Simulation summary

compound	symmetry	case	method	remark	result
CoHf₃In₂Zr₃	P6̄2m	-	BEEF-vdW	-	enthalpy of formation -0.18 eV/atom
ScIn3Ga4O12	C2/m	-	PBEsol	-	mean atomic volume 11.4 Å3/atom
W2Mo13	P-1	(001) surface, 12.8 Å film	MACE-MPA-0 (machine-learned potential)	doubtful: a label or description may not fit the structure that was computed	γ_surf 3.40 J m⁻²
O₆PbSr₂Ti	P2₁/c	neutral Pb vacancy (V_Pb), cell size N_atoms = 40	r²SCAN	-	average outward breathing displacement of the defect's nearest neighbours 0.038 Å; max. displacement of host atoms 0.626 Å
BaAuIn2Ge	I4mm	-	PBEsol	-	enthalpy of formation -0.55 eV/atom
Cd₅S₂Se₄Zn	P31m	-	PBEsol	doubtful	static dielectric constant κ 10.6
IrScYZn	-	(110)-oriented slab, thickness ≈ 10 Å	PBEsol	-	lattice constant a 4.729 Å; lattice parameter b 6.688 Å; avg. NN distance r_NN 2.703 Å; thickness t measured between outermost atomic centres 7.715 Å
Pt2SSe2Te	Cm	-	r2SCAN+D3(BJ)	-	near-Fermi-level density of states (DOS, window half-width ≈ 0.4 eV) 0.192 states/eV per atom
Br₄MoO	I4	neutral O vacancy (V_O), 30-atom supercell, elemental reference states	rVV10	-	E_f 3.20 eV
CuHfPd	I4mm	(110)-oriented surface, 11.9 Å thick	r²SCAN	-	avg. NN distance r_NN 2.692 Å; height difference between the highest and lowest nuclei in the film 9.568 Å; minimum distance between any two atoms 2.634 Å
Ge₂Mn₃SiZr₃	-	(101̄0)-oriented slab, film thickness ~11 Å, plane indexed on the ordered lattice, Sn replacing the outermost Ge atoms	HSE06	doubtful	WF 3.87 eV
Co₃Ni₃Pt	P6₃/m	(0001)-oriented surface, 10.2 Å thick	r2SCAN+rVV10	-	WF 5.08 eV
CoAsTe	P213	-	PBEsol	-	Poisson's ratio ν_H in the Hill approximation 0.214; longitudinal sound velocity v_l (polycrystalline) 5.453 km/s; aggregate shear-wave velocity V_S 3.288 km/s; θ_D from elastic constants 418.6 K
CaLa₄Zn₅	P4/mmm	(110)-oriented surface, 10.4 Å thick	vdW-DF2	-	near-Fermi-level density of states (DOS, window half-width ≈ 0.2 eV) 0.927 states/eV per atom
AsCaLi	-	(001)-oriented slab, ca. 8 Å thick, outermost calcium exchanged for strontium	PBEsol	-	electron affinity 1.73 eV
W3Se4STe	Cm	-	rev-vdW-DF2	doubtful	electron effective mass 0.50 m_e
PtS₈Se₂Sn₄	Cm	Sb-for-Se substitution (Sb_Se) (site 2 of 2), 1-in-4 replacement	r2SCAN+D3(BJ)	-	lattice constant a 22.49 Å; lattice parameter b 3.661 Å; lattice parameter c 8.779 Å; average bond length at the dopant site (3 nearest neighbors) 2.895 Å; relative variation of the volume per atom 0.974 %
Ru3Co6Cu5	P3m1	Rh substituting for Co (site 5 of 6), 16.7% Rh	r²SCAN	-	near-Fermi-level density of states (DOS, window half-width ≈ 0.4 eV) 0.827 states/eV per atom; spin polarisation near the Fermi level -21.75 %; maximum local spin moment 2.049 μB
FeMnNi₁₂Pt₂	P4/mmm	-	PBEsol	doubtful: the average over energy may be far from the value at the Fermi level itself, and can even change the other way	spin polarisation near the Fermi level -38.52 %
Ti3Fe4Ga	P4/mmm	-	PBEsol	-	C33 388.1 GPa; C44 81.10 GPa; Poisson's ratio ν_H in the Hill approximation 0.290; longitudinal sound velocity v_l (polycrystalline) 6.810 km/s; aggregate shear-wave velocity V_S 3.701 km/s; θ_D from elastic constants 534.5 K
Cu4CdSn3Bi4	P-43m	-	MS-PBEl	-	near-Fermi-level density of states (DOS, window half-width ≈ 0.4 eV) 0.382 states/eV per atom
AlGa₂N₃	P4̄m2	neutral N vacancy (V_N) (site 1 of 3), 48-atom supercell, elemental reference states	r²SCAN	doubtful	E_f 4.19 eV
Ca₈Sb₅Te	I4̄	As-for-Sb substitution (As_Sb) (site 1 of 2), 1-in-10 replacement	PBEsol	-	near-Fermi-level density of states (DOS, window half-width ≈ 0.4 eV) 0.456 states/eV per atom
CoGa₃Ge₂Sc₃	P31m	Cu-for-Ge substitution (Cu_Ge), 1-in-6 replacement	r2SCAN-L	-	near-Fermi-level density of states (DOS, window half-width ≈ 0.4 eV) 0.336 states/eV per atom